PBE run on PtNiSi2 (space group Pmn21), (100) surface, 3.5 Å film finished: mean distance to the nearest neighbour = 2.248 Å, distance between the film's outermost nuclei = 1.781 Å, shortest distance between two atoms = 2.201 Å
PBE+D3(BJ) run on Na2Au3 (space group Immm), (100) surface, 4.8 Å film (remark: doubtful: it includes the strain energy of another functional's geometry) finished: surface energy = 0.94 J/m2